Simulation summary

NbCu2Al [P4/mmm]
functional: PBEsol+DMFT
maximum long-time d-shell magnetic moment in the paramagnetic phase: 0.222 Bohr magnetons
max. instantaneous d moment: 1.766 Bohr magnetons
mass enhancement factor: 1.124

ordered CdS0.5Se0.25Te0.25 [I-4]
functional: BLYP
remark: doubtful: it includes the strain energy of another functional's geometry
E_f: -0.61 eV/atom

hcp indium
functional: DFT-r2SCAN
DOS near E_F (about ±0.4 eV): 0.455 states/eV per atom

ordered Hf0.5Zr0.5TiIr [Imm2], (1+1) SL
functional: PBEsol+DMFT
maximum long-time d-shell magnetic moment in the paramagnetic phase: 0.129 Bohr magnetons
max. instantaneous d moment: 1.599 Bohr magnetons
mass enhancement factor: 1.081

Mg3Cd3SeSTe4 [Cm], (2+2) SL
functional: DFT-HSE06
atomic volume: 31.2 Å³ per atom

BaSiGe [P2/m], (1+1) SL
functional: DFT-r2SCAN
DOS near E_F (about ±0.4 eV): 0.198 states/eV per atom

NbMo2Al [P4/mmm]
functional: DFT-r2SCAN
atomic volume: 15.9 Å³ per atom

K2FeRuO6 [Fm-3m], 1 + 1 superlattice
functional: BLYP
magnetic moment per atom: 0.33 μ_B/atom